[HSE06 ΔSCF] HfO2/SiO2 on Si0.5Ge0.5(001) strained to Si, O atom (bonded to 2 Si at 1.60 Å with an angle of 157°; 3.0 Å into the amorphous SiO2 from the SiO2/HfO2 interface nearest the channel's upper face) in a stack (remark: atoms' shifts narrowly missed their lab check; one small model of the interface; the alloy is an ordered stand-in): O 1s core-level shift relative to the mean binding energy inside the amorphous SiO₂ on the channel's top face = -0.07 eV
[r²SCAN ΔSCF] amorphous Ga₂O₃, O atom (neighbours Ga at 1.81 Å (which has 4 O), Ga at 1.84 Å (4 O), Ga at 1.95 Å (4 O)), defect-free, quenched sample 7 (remark: not checked against measurements; a learned potential made the glass): O 1s binding energy relative to the average for oxygen in the defect-free film = 0.70 eV
[r²SCAN ΔSCF on HSE06 geometries] SiO₂/Si₀.₅Ge₀.₅(001) strained to Si, O atom (bonded to 2 Si at 1.60 to 1.64 Å with an angle of 145°; 3.2 Å from the defect's centre; 0.8 Å into the amorphous SiO2 from the interface) at a Si dangling bond (backed by two Si and one Ge, a model of the Pb1 centre) (charge -1; 0.7 Å into the Si0.5Ge0.5 from the interface) in a stack (remark: atoms' shifts narrowly missed their lab check; one small model of the interface; the alloy is an ordered stand-in): ΔBE (O 1s, same atom, with defect minus without) = -0.70 eV
[r²SCAN ΔSCF on HSE06 geometries] a-HfO₂/a-In₂O₃ stack, O atom (bonded to 1 N at 1.31 Å and 2 In at 2.26 to 2.34 Å; bonded to the added N; 1.7 Å into the amorphous In2O3 from the interface) at an O vacancy with 2 N in place of 2 O beside it (charge +5; spin moment 1 μB; 0.7 Å into the amorphous In2O3 from the interface) in a stack (remark: atoms' shifts narrowly missed their lab check; one small model of the interface; the mean of any spin-split line; includes a wider rearrangement of the stack; an unsure alignment; atoms move off their sites; the defect has rebonded away from its first site): ΔBE (O 1s, same atom, with defect minus without) = 1.89 eV
[HSE06 ΔSCF on r²SCAN+rVV10 geometries] hydroxylated m-HfO₂(1̄11) surface with terminal OH, bridging OH and H₂O coverages of 2.3, 2.3 and 2.3 nm⁻², O atom (bonded to C; accepting 2 H bonds from O) of intact adsorbed hexafluoroacetylacetone (enol), coverage 0.76 per nm² (remark: not checked against measurements; at best metastable, as a reacted form is lower; a bond of the surface opens): O 1s CLBE shift referenced to the O bonded to C in the free Hhfac molecule = -2.60 eV
[PBEsol ΔSCF on HSE06 geometries] a-Al₂O₃/a-InGaZnO₄ stack, O atom (bonded to 1 Ga at 1.89 Å, 2 Zn at 2.05 to 2.06 Å and 1 In at 2.29 Å; 2.5 Å from the defect's centre; 5.7 Å into the amorphous InGaZnO4 from the other interface) at an O vacancy (charge 0; 6.4 Å into the amorphous InGaZnO4 from the interface) in a stack (remark: atoms' shifts narrowly missed their lab check; one small model of the interface): O 1s chemical shift from the average binding energy in the bulk-like region of the amorphous InGaZnO₄ in the absence of the defect = 0.14 eV, O 1s binding energy shift due to initial-state effects, relative to the line averaged over the interior of the amorphous InGaZnO₄ before the defect is introduced = 0.35 eV, total minus initial-state O 1s BE shift, both measured from the mean line inside the amorphous InGaZnO₄ with the defect absent = -0.21 eV
[r²SCAN ΔSCF] rhombohedral LaAlO3 (R-3c), Mg on Al's site next to Sr on La's site, charge 0, atom: O with 1 O at 1.54 Å, 1 Al at 1.89 Å, 1 Mg at 2.19 Å, 3 La at 2.57 to 3.06 Å and 1 Sr at 2.85 Å, 2.2 Å from the defect (remark: such values missed their lab check; less sure, as charge may have moved towards the hole): O 1s core-level shift (CLS) referenced to the ideal bulk crystal = 2.59 eV, final-state term of the O 1s CLS (referenced to the defect-free bulk) = -0.61 eV
[r²SCAN ΔSCF] In-Ga-Zn oxide (amorphous, 4:1:1 metal atomic ratio), O atom (of a hydroxyl; neighbours Ga at 1.98 Å (which has 4 O), Zn at 2.05 Å (4 O), In at 2.23 Å (6 O); H at 1.023 Å; 1.02 Å from the defect) at interstitial H (charge +1; as a hydroxyl; nearest metals Zn at 2.4 Å, Ga at 2.5 Å, In at 2.6 Å, In at 2.8 Å and In at 2.9 Å) (remark: a learned potential made the glass; without the cell's charged background, about 0.2 eV higher per unit of positive charge): O 1s binding energy relative to the average for oxygen in the defect-free film = 2.18 eV
[HSE06 ΔSCF] HfSiO₄ on (001) silicon, O atom (bonded to 2 Si at 1.68 to 1.78 Å and 1 Hf at 2.50 Å; 1.8 Å from the defect's centre; 0.3 Å into the amorphous HfSiO4 from the interface) at a Si dangling bond (backed by two Si and one O) (charge -1; 0.3 Å into the Si from the interface) in a stack (remark: atoms' shifts narrowly missed their lab check; one small model of the interface): O 1s chemical shift from the average binding energy in the bulk-like region of the amorphous HfSiO₄ in the absence of the defect = -0.71 eV
[PBEsol ΔSCF on r²SCAN+rVV10 geometries] α-cristobalite SiO2(101) with 4.9 single silanols per nm², O atom (bonded to W; one of 2 alike) of intact adsorbed WO2Cl2, coverage 0.61 per nm² (remark: not checked against measurements): O 1s XPS chemical shift referenced to the O atom bonded to W in the free WO₂Cl₂ molecule = -0.89 eV
[HSE06 ΔSCF on r²SCAN geometries] B4 ZnO, substitutional Ag on the Zn site complexed with a Li interstitial, charge 0, atom: O with 3 Zn at 1.92 to 1.94 Å and 1 Ag at 2.16 Å, 2.2 Å from the defect (remark: such values missed their lab check): O 1s core-level shift (CLS) referenced to the ideal bulk crystal = -0.57 eV
[r²SCAN ΔSCF] In-Ga-Zn oxide (amorphous, 1:3:6 metal atomic ratio), O atom (neighbours Ga at 1.86 Å (which has 4 O), Ga at 1.89 Å (4 O), In at 2.17 Å (7 O); 3.36 Å from the defect) at an O vacancy (charge +2; the missing O was bonded to 1 Ga and 2 Zn; nearest metals Zn at 2.3 Å, Zn at 2.4 Å, Zn at 2.9 Å, Ga at 3.0 Å and Ga at 3.1 Å) (remark: not checked against measurements; a learned potential made the glass; includes a lasting rearrangement of the glass; without the cell's charged background, about 0.2 eV higher per unit of positive charge): O 1s binding energy relative to the average for oxygen in the defect-free film = 0.59 eV
[RPBE ΔSCF on r²SCAN+rVV10 geometries] Ru(0001), with a quarter layer of O in hcp hollows (2×2), O atom (bonded to C; one of 3 alike) of intact adsorbed Cr(CO)6, coverage 0.99 per nm² (remark: not checked against measurements; at best metastable, as a reacted form is lower): O 1s binding energy shift relative to O bonded to C in gas-phase Cr(CO)₆ (work function of the adsorbate-free surface added) = -1.80 eV
[LAK ΔSCF on r²SCAN geometries] amorphous Ga-Zn oxide (Ga:Zn = 5:1), O atom (neighbours Ga at 1.82 Å (which has 4 O), Ga at 1.84 Å (4 O), Zn at 1.99 Å (4 O)), defect-free, quenched sample 5 (remark: not checked against measurements; a learned potential made the glass): O 1s binding energy relative to the average for oxygen in the defect-free film = 0.03 eV
[LAK ΔSCF on r²SCAN geometries] amorphous In₂O₃, O atom (neighbours In at 2.13 Å (which has 4 O), In at 2.16 Å (6 O), In at 2.19 Å (5 O); 2.75 Å from the defect) at interstitial H (charge -1; as H on metal; nearest metals In at 1.8 Å, In at 2.0 Å, In at 3.1 Å, In at 3.2 Å and In at 3.2 Å) (remark: not checked against measurements; a learned potential made the glass; usually not the lowest form at this charge; without the cell's charged background, about 0.2 eV higher per unit of positive charge): O 1s binding energy relative to the average for oxygen in the defect-free film = -0.70 eV
[LAK ΔSCF on r²SCAN geometries] In-Ga-Zn oxide (amorphous, 10:1:1 metal atomic ratio), O atom (neighbours Ga at 1.84 Å (which has 4 O), In at 2.05 Å (6 O), In at 2.10 Å (5 O); 3.77 Å from the defect) at interstitial H (charge -1; as H on metal; nearest metals Zn at 1.9 Å, Ga at 2.0 Å, In at 2.1 Å, In at 3.1 Å and In at 3.1 Å) (remark: not checked against measurements; a learned potential made the glass; usually not the lowest form at this charge; without the cell's charged background, about 0.2 eV higher per unit of positive charge): O 1s binding energy relative to the average for oxygen in the defect-free film = -0.04 eV
[HSE06 ΔSCF on r²SCAN geometries] In-Ga-O in the amorphous phase (In:Ga at. ratio 1:5), O atom (of a hydroxyl; neighbours Ga at 1.83 Å (which has 4 O); H at 0.983 Å; 0.98 Å from the defect) at interstitial H (charge -1; as a hydroxyl; nearest metals Ga at 2.3 Å, Ga at 2.5 Å, Ga at 2.6 Å, Ga at 2.7 Å and Ga at 2.7 Å) (remark: a learned potential made the glass; metals trap two of the electrons, and in HSE06 such forms are almost never as stable as charge +1; includes a lasting rearrangement of the glass; without the cell's charged background, about 0.2 eV higher per unit of positive charge): O 1s binding energy relative to the average for oxygen in the defect-free film = 0.26 eV
[LAK ΔSCF on r²SCAN geometries] amorphous In-Ga-Zn oxide (In:Ga:Zn = 5:1:6), O atom (neighbours Ga at 1.92 Å (which has 5 O), Zn at 2.02 Å (4 O), In at 2.20 Å (4 O), In at 2.21 Å (6 O); 3.21 Å from the defect) at an O vacancy holding one H (charge -1; as H on metal; the missing O was bonded to 2 In and 2 Zn; nearest metals Zn at 1.8 Å, In at 1.9 Å, In at 1.9 Å, Zn at 2.5 Å and Zn at 3.1 Å) (remark: not checked against measurements; a learned potential made the glass; the structure isn't a minimum in HSE06; metals trap two of the electrons, and in HSE06 such forms are almost never as stable as charge +1; without the cell's charged background, about 0.2 eV higher per unit of positive charge): O 1s binding energy relative to the average for oxygen in the defect-free film = 0.76 eV
[HSE06 ΔSCF on r²SCAN geometries] In-Ga-O in the amorphous phase (In:Ga at. ratio 1:1), O atom (neighbours Ga at 1.79 Å (which has 4 O), Ga at 1.89 Å (3 O), Ga at 2.00 Å (5 O); 2.77 Å from the defect) at an O vacancy with one H 3.0 Å away (charge +1; as H on metal; the missing O was bonded to 2 In and 2 Ga; the metals nearest to the vacant site are In at 2.2 Å, Ga at 2.4 Å, Ga at 2.4 Å, In at 2.8 Å and Ga at 3.4 Å) (remark: not checked against measurements; a learned potential made the glass; without the cell's charged background, about 0.2 eV higher per unit of positive charge): O 1s binding energy relative to the average for oxygen in the defect-free film = 0.49 eV
[r²SCAN ΔSCF on r²SCAN+rVV10 geometries] clean (100)-oriented TiN surface, O atom (bonded to S) of intact adsorbed MeSO3H, coverage 0.86 per nm² (remark: not checked against measurements; at best metastable, as a reacted form is lower; the hole is probably overscreened in this small cell; a charge-transfer final state, so the main line may lie higher): core-level O 1s binding-energy shift (relative to O bonded to S in gaseous MeSO3H, 1.43 Å from its heavy neighbour, after adding the adsorbate-free surface's work function) = -1.67 eV, final-state (screening) part of the O 1s shift (relative to O bonded to S in gaseous MeSO3H, 1.43 Å from its heavy neighbour, after adding the adsorbate-free surface's work function) = -2.51 eV
[LAK ΔSCF on r²SCAN geometries] Mo(110)/m-HfO₂(010)/Mo(110) MIM structure with 5.6 added oxygen atoms per nm², O atom (bonded to 1 Hf at 1.97 Å and 2 Mo at 1.98 to 2.08 Å; 3.0 Å from the defect's centre; 1.3 Å outside the electrode's outer plane) at interstitial O (3.8 Å into the monoclinic HfO2(010) from the electrode's outer plane) in a stack (remark: atoms' shifts narrowly missed their lab check; one small model of the interface; includes a wider rearrangement of the stack; atoms move off their sites): ΔBE (O 1s, same atom, with defect minus without) = -0.45 eV
[PBEsol ΔSCF on r²SCAN geometries] hafnon (HfSiO₄), Si-on-Hf antisite defect complexed with an O-site vacancy, charge -2, atom: O with 2 Si at 1.63 to 1.89 Å and 1 Hf at 2.23 Å, 1.9 Å from the defect (remark: such values missed their lab check): O 1s core-level shift (CLS) referenced to the ideal bulk crystal = -0.50 eV
[HSE06 ΔSCF] a-HfO₂/a-InGaZn₄O₇ stack, O atom (bonded to 3 Zn at 1.98 to 2.08 Å and 1 In at 2.15 Å; 2.9 Å from the defect's centre; 5.7 Å into the amorphous InGaZn4O7 from the interface) at an O vacancy (charge 0; 5.5 Å into the amorphous InGaZn4O7 from the interface) in a stack (remark: atoms' shifts narrowly missed their lab check; one small model of the interface): O 1s chemical shift from the average binding energy in the bulk-like region of the amorphous InGaZn₄O₇ in the absence of the defect = -0.31 eV
[HSE06 ΔSCF on r²SCAN geometries] In-Ga-Zn oxide (amorphous, 1:4:1 metal atomic ratio), O atom (neighbours Ga at 1.85 Å (which has 4 O), Ga at 2.01 Å (5 O), In at 2.04 Å (6 O)), defect-free, quenched sample 7 (remark: not checked against measurements; a learned potential made the glass): O 1s binding energy relative to the average for oxygen in the defect-free film = -0.34 eV
[r²SCAN ΔSCF] In-Ga-Zn oxide (amorphous, 2:1:3 metal atomic ratio), O atom (neighbours Zn at 1.83 Å (which has 4 O), Zn at 1.87 Å (4 O), In at 2.08 Å (5 O)), defect-free, quenched sample 7 (remark: not checked against measurements; a learned potential made the glass): O 1s binding energy relative to the average for oxygen in the defect-free film = -0.64 eV
[r²SCAN ΔSCF] In-Ga-Zn oxide (amorphous, 4:2:3 metal atomic ratio), O atom (neighbours Ga at 1.97 Å (which has 6 O), In at 2.09 Å (4 O), In at 2.09 Å (5 O); 3.55 Å from the defect) at an O vacancy holding one H (charge -1; as H on metal; the missing O was bonded to 1 In, 1 Ga and 2 Zn; nearest metals Ga at 1.7 Å, Zn at 1.9 Å, Zn at 1.9 Å, In at 2.6 Å and Ga at 3.2 Å) (remark: not checked against measurements; a learned potential made the glass; metals trap two of the electrons, and in HSE06 such forms are almost never as stable as charge +1; without the cell's charged background, about 0.2 eV higher per unit of positive charge): O 1s binding energy relative to the average for oxygen in the defect-free film = -0.37 eV
[PBEsol ΔSCF on r²SCAN+rVV10 geometries] Ni(111) (clean surface), O atom (in C5MoO5; bonded to C; one of 2 alike) of reacted Mo(CO)6 (split into C5MoO5 (on Ni) and CO (on Ni)), coverage 1.20 per nm² (remark: not checked against measurements; other products may be lower; a charge-transfer final state, so the main line may lie higher): O 1s XPS chemical shift (work function of the adsorbate-free surface added) from O bound to C in gas-phase molybdenum hexacarbonyl = -2.26 eV
[r²SCAN ΔSCF] amorphous Ga-Zn oxide (Ga:Zn = 1:1), O atom (neighbours Ga at 1.87 Å (which has 4 O), Ga at 1.93 Å (3 O), Zn at 2.10 Å (4 O); 2.94 Å from the defect) at an O vacancy (charge 0; the missing O was bonded to 2 Ga and 1 Zn; nearest metals Ga at 1.2 Å, Ga at 1.6 Å, Zn at 2.1 Å, Zn at 2.8 Å and Ga at 3.2 Å) (remark: not checked against measurements; a learned potential made the glass): O 1s binding energy relative to the average for oxygen in the defect-free film = 0.00 eV
[r²SCAN ΔSCF on HSE06 geometries] Si(001)–SiO₂ interface model 3, O atom (bonded to 2 Si at 1.62 to 1.65 Å with an angle of 134°; 3.0 Å from the defect's centre; 1.3 Å into the amorphous SiO2 from the interface) at a Si dangling bond (backed by three Si, a centre of the Pb family) with B in place of the Si (charge 0; 1.2 Å into the Si from the interface) in a stack (remark: atoms' shifts narrowly missed their lab check; one small model of the interface): O 1s chemical shift from the average binding energy in the bulk-like region of the amorphous SiO₂ in the absence of the defect = -0.84 eV
[PBEsol ΔSCF on r²SCAN geometries] ordered Hf₀.₅Zr₀.₅O₂ (Pc, no. 7), substitutional Al on the Hf site complexed with substitutional Y on the Hf site, polar orthorhombic phase, Hf and Zr in alternate (001) planes, charge -2, atom: O with 1 Al at 2.00 Å, 2 Zr at 2.08 to 2.22 Å and 1 Y at 2.45 Å, 2.0 Å from the defect (remark: such values missed their lab check): O 1s core-level shift relative to the same site in the perfect crystal = -0.68 eV, ΔEB(O 1s) relative to the perfect-crystal O site average = -0.45 eV
[PBEsol ΔSCF on HSE06 geometries] GaN(0001)–Al₂O₃ interface structure, O atom (bonded to 2 Al at 1.80 to 1.87 Å and 1 Ga at 1.84 Å; 2.9 Å from the defect's centre; 0.7 Å into the amorphous Al2O3 from the interface at the Ga face (0001) of GaN) at an O vacancy with added 2 H (charge 0; 0.7 Å into the amorphous Al2O3 from the interface at the Ga face (0001) of GaN) in a stack (remark: atoms' shifts narrowly missed their lab check; one small model of the interface; the glass has partly ordered): O 1s chemical shift from the average binding energy in the bulk-like region of the amorphous Al₂O₃ in the absence of the defect = -0.87 eV, O 1s binding energy shift due to initial-state effects, relative to the line averaged over the interior of the amorphous Al₂O₃ before the defect is introduced = -0.34 eV, total minus initial-state O 1s BE shift, both measured from the mean line inside the amorphous Al₂O₃ with the defect absent = -0.53 eV
[LAK ΔSCF on r²SCAN geometries] amorphous phase of InGaZnO₄ (270 K/ps quench), O atom (neighbours Zn at 2.03 Å (which has 5 O), In at 2.05 Å (6 O), In at 2.14 Å (4 O); 3.57 Å from the defect) at an O vacancy with one H 3.0 Å away (charge -1; as H on metal; the missing O was bonded to 1 In, 1 Ga and 1 Zn; the metals nearest to the vacant site are Zn at 1.6 Å, In at 2.0 Å, Ga at 2.5 Å, Zn at 3.1 Å and Zn at 3.5 Å) (remark: not checked against measurements; a learned potential made the glass; it may ionize in a larger cell; metals trap two of the electrons, and in HSE06 such forms are almost never as stable as charge +1; includes a lasting rearrangement of the glass; without the cell's charged background, about 0.2 eV higher per unit of positive charge): O 1s binding energy relative to the average for oxygen in the defect-free film = -1.54 eV